Calculated properties

Calculations on a gallium–vacancy defect pair (GaSn–VO) in cassiterite (SnO2) (charge +2, spin 1/2, about Cs symmetry, nucleus: Sn with 6 O at 2.04 to 2.08 Å, 4.7 Å from the atom with the most spin) with HSE (remark: the isotropic part lacks core polarization) yield a principal ¹¹⁹Sn hyperfine coupling constant of smallest magnitude of 10.3 MHz, an intermediate-magnitude principal value of the ¹¹⁹Sn hyperfine tensor of 10.3 MHz and a largest-magnitude principal value of the ¹¹⁹Sn hyperfine tensor of 11.3 MHz.